Simulation summary

DD-PBE0 on HSE06 geometries gives Pt_C in C in #227 (charge -1, spin 3/2, about Td symmetry, nucleus: C with 4 C at 1.54 to 1.56 Å, 2.96 Å from the atom with the most spin, mean of 12 alike) a carbon-13 contact hyperfine coupling of 5.08 MHz, a b(¹³C) (where A∥ = a + 2b) of -0.38 MHz and a site spin magnetisation (Voronoi-cell integration) of 0.019 electrons. r2SCAN on HSE06 geometries predicts that a pair made of silicon-site vanadium and a silicon vacancy in 4H-SiC (4H polytype, charge -2, spin 1/2, on the hexagonal site of Si and the quasi-cubic site of Si, about C1 symmetry, nucleus: C with 4 Si at 1.87 to 1.91 Å, 2.93 Å from the atom with the most spin) (remark: the ground state is unsure; in a test radical the isotropic part was over 25% off the all-electron value) has a carbon-13 contact hyperfine coupling of 14.5 MHz and a b(¹³C) (where A∥ = a + 2b) of 3.24 MHz.